With DFT-LDA, we obtain for the point defect V_Al× (next to 6 Al, 3 Ni and 3 Pd) in PdNiAl3 (P3m1) (30-atom cell) an average DOS within approximately ±0.4 eV of the Fermi level of 0.306 states/eV per atom.
Calculations on Hf3ZrCN3 (Amm2) with DFT (PBE) yield an average DOS within approximately ±0.4 eV of the Fermi level of 0.271 states/eV per atom and a ΔH_mix relative to Hf4CN3 (Cmmm) and Zr4CN3 (Cmmm) of -5.626 meV per atom.
Calculations on Hf3ZrTi2N6 (P2/m) with revPBE yield an average DOS within approximately ±0.4 eV of the Fermi level of 0.368 states/eV per atom.
Calculations on the (11-20) face of alpha-NiS (P63/mmc) (3.4 Å film) with DFT (PBEsol) yield an average DOS within approximately ±0.4 eV of the Fermi level of 1.028 states/eV per atom.
With r2SCAN meta-GGA, we obtain for the point defect Al_Cu (site 1 of 5) in MgCu5S6 (Cm) (10% Al) an average DOS within approximately ±0.4 eV of the Fermi level of 0.675 states/eV per atom.
Calculations on Ag6GaSn (P-6m2) with r2SCAN meta-GGA yield an average DOS within approximately ±0.4 eV of the Fermi level of 0.293 states/eV per atom.
With DFT (PBE), we obtain for HfTiN (Cmmm) an average DOS within approximately ±0.4 eV of the Fermi level of 0.466 states/eV per atom.
Calculations on the point defect Sn_Hf in rocksalt HfN (25% Sn) with WC (remark: doubtful) yield an average DOS within approximately ±0.4 eV of the Fermi level of 0.346 states/eV per atom.
With r2SCAN meta-GGA, we obtain for Ti4AlSi3 (I4/mmm) an average DOS within approximately ±0.4 eV of the Fermi level of 0.569 states/eV per atom.
With DFT (PBEsol), we obtain for CuSe2 (Pa-3) an average DOS within approximately ±0.4 eV of the Fermi level of 0.562 states/eV per atom.
Calculations on the point defect Pb_Hf in HfZr3TiN5 (R3m) (1 in 4) with r2SCAN meta-GGA yield an average DOS within approximately ±0.4 eV of the Fermi level of 0.315 states/eV per atom.
Calculations on the point defect V_Si× (next to 6 Ir and 3 Ti) in Ti3Ir3GeSi2 (P3) (27-atom cell) with DFT (PBEsol) yield an average DOS within approximately ±0.4 eV of the Fermi level of 0.583 states/eV per atom.
With r2SCAN meta-GGA, we obtain for Zr3NbMo2N6 (Cm) an average DOS within approximately ±0.4 eV of the Fermi level of 0.231 states/eV per atom.
Calculations on a neutral Pb vacancy in Li2MgPb (Fm-3m) (32-atom cell) with PW91 (remark: doubtful) yield an average DOS within approximately ±0.4 eV of the Fermi level of 0.262 states/eV per atom.
With DFT (PBEsol), we obtain for Nb3Mo3N4 (P4mm) an average DOS within approximately ±0.4 eV of the Fermi level of 0.367 states/eV per atom.
Calculations on HfZrTi2Si8 (Cm) with r2SCAN meta-GGA yield an average DOS within approximately ±0.4 eV of the Fermi level of 0.258 states/eV per atom.